[PBEsol] HfSe4Zr (No. 119), +1.5% axial strain in the [001] direction: energy relative to the unstrained cell = 0.619 meV/atom, uniaxial stress, positive in tension = 0.588 GPa